Computed values

TaN (P-62m), In dissolved, Δμi ≤ 0 and vacancy E_f ≥ 0 as the only bounds on the rich limits, no limits from other compounds by PBEsol on r²SCAN geometries (remark: not checked against measurements; may not be converged with the cell's size; this route is in doubt) => activation energy for interstitial diffusion at equilibrium under Ta-rich conditions, referenced to the most stable site 10.35 eV, activation energy for interstitial diffusion at equilibrium under N-rich conditions, referenced to the most stable site 13.03 eV
TiSi2 (Cmcm), dissolved Mo, rich limits set by the pure elements or spontaneous vacancies, ignoring other compounds by RPBE on r²SCAN geometries (remark: not checked against measurements) => activation energy for interstitial diffusion at equilibrium under Ti-rich conditions, referenced to the most stable site 4.91 eV, activation energy for interstitial diffusion at equilibrium under Si-rich conditions, referenced to the most stable site 5.80 eV
Mo3Si (Pm-3n), Ti dissolved, Δμi ≤ 0 and vacancy E_f ≥ 0 as the only bounds on the rich limits, no limits from other compounds by PBEsol on r²SCAN geometries (remark: not checked against measurements) => activation energy for interstitial diffusion at equilibrium under Mo-rich conditions, referenced to the most stable site 8.38 eV, activation energy for interstitial diffusion at equilibrium under Si-rich conditions, referenced to the most stable site 8.87 eV
W2C (P-31m), V dissolved, Δμi ≤ 0 and vacancy E_f ≥ 0 as the only bounds on the rich limits, no limits from other compounds by PBEsol on r²SCAN geometries (remark: not checked against measurements) => activation energy for interstitial diffusion at equilibrium under W-rich conditions, referenced to the most stable site 6.18 eV, activation energy for interstitial diffusion at equilibrium under C-rich conditions, referenced to the most stable site 6.29 eV
Ta2C (P-3m1), Na dissolved, Δμi ≤ 0 and vacancy E_f ≥ 0 as the only bounds on the rich limits, no limits from other compounds by PBEsol on r²SCAN geometries (remark: not checked against measurements) => activation energy for interstitial diffusion at equilibrium under Ta-rich conditions, referenced to the most stable site 5.36 eV, activation energy for interstitial diffusion at equilibrium under C-rich conditions, referenced to the most stable site 6.36 eV